Ge1 Si13 (Cm) by HSE06@PBE → calculated band gap 1.11 eV
Cs2 F1 Ga1 H4 (P4/mmm), in the Cs2AlH4F lattice by RS-DDH → calculated smallest direct gap 3.870 eV, median energy of the optical transitions 10.85 eV
Au4 Hf2 Pd3 (C2/m), ε_[010] = +1.6%, uniaxial by r²SCAN → lattice constant a 9.293 Å, lattice constant b 4.061 Å, lattice constant c 8.665 Å, density 15.92 g/cm³, mean distance to the nearest neighbour 2.808 Å, shortest distance from Pd to its first shell of neighbours 2.763 Å
NiAs-type AlAs (P63/mmc), +2% uniaxial strain along [0001] by PBEsol → density of states within about 0.2 eV of the Fermi level 0.238 states/eV per atom, mean Fermi velocity 6.093 10⁵ m/s, uniaxial stress, positive in tension 2.300 GPa
Al2 Ca1 O6 Si1 (Cc) by r²SCAN → formation energy -3.30 eV per atom; vs observed: Al2 Ca1 O6 Si1 (pyroxene, C2/c): formation enthalpy -3280.3 kJ/mol (298.15 K)
ordered Ge0.5Si0.5O2 (Fdd2), ε_[001] = +3%, uniaxial by SevenNet-l3i5+D3(BJ) (machine-learned potential) → volume 15.2 Å³ per atom
ordered Hf0.5Zr0.5S0.25Se1.75 (P3m1), (0001) in-plane biaxial strain of -1.5% by r2SCAN+rVV10 → volume 24.5 Å³ per atom
BiNbO4 (Cmc21), +1% uniaxial strain along [010] by PBEsol → hole mass (harmonic mean over directions) 1.438 m_e, energy relative to the unstrained cell 0.258 meV/atom, uniaxial stress, positive in tension 0.981 GPa
cesium tetrabromomanganate(II) (Cs2MnBr4) (I4/mmm) by PBEsol (remark: not the ground state; doubtful) → electron effective mass 1.14 electron masses
Ag1 In1 Se2 (P-421m), in the YAgSe2 lattice by PET-OMat-S+D3(BJ) (machine-learned potential) → bulk modulus 52 GPa; vs observed: unstrained Ag1 In1 Se2 (chalcopyrite, I-42d): bulk modulus 42 GPa
yttrium hexaboride (YB6) (Pm-3m), uniaxial strain ∥ [111]: +3%, transverse dimensions constant by HSE06 → calculated band gap 0.00 eV
Ta2Ir5RuAl4 (I4/mmm) by r²SCAN → density 14.98 g/cm³, mean distance to the nearest neighbour 2.612 Å, lattice constant a 4.129 Å, lattice constant c 19.93 Å, mean distance from the Al site to its 13 nearest neighbours 2.718 Å